Calculated properties

substitutional P on the Si site at the PtSi(110)/Si(111) interface (0.65×10¹⁴ cm⁻²) was studied in r2SCAN (remark: the Fermi level reaches a band edge; an idealized interface; this method failed its lab check), where its electron Schottky barrier height shift, doped minus undoped equals -0.21 eV.
Pm-3n Nb3Ge(111) on P-3m1 MgI2(0001) was studied in r²SCAN+rVV10 with HSE06 band edges (remark: this method failed a lab check: a barrier's change between two metals on one substrate), where its n-type barrier height equals 0.35 eV and its p-type barrier height equals 3.79 eV.